With DD-PBE0 on HSE06 geometries, we obtain for Pt in an interstitial position in wurtzite GaN (charge +1, spin 1/2, about C1 symmetry, nucleus: Ga with 4 N at 1.89 to 2.05 Å and 1 Pt at 2.48 Å, 2.48 Å from the atom with the most spin) (remark: the isotropic part lacks core polarization) a ⁶⁹Ga isotropic hyperfine coupling of -89.0 MHz and an axial hyperfine coupling constant b of ⁶⁹Ga (with A∥ = a + 2b) of -2.55 MHz.